Computed values

When an isolated pair of neutral Mo and Pd atoms (lowest electronic state found, relative to the separate atoms) is calculated with scalar-relativistic LDA (remark: not checked against measurements), the pair potential V(r) at r = 0.3 Å is 11300.3 eV, the pair potential V(r) at r = 0.35 Å is 7761.3 eV, the pair potential V(r) at r = 0.4 Å is 5370.1 eV, the pair potential V(r) at r = 0.45 Å is 3792.8 eV, the pair potential V(r) at r = 0.5 Å is 2771.2 eV and the pair potential V(r) at r = 0.6 Å is 1580.8 eV.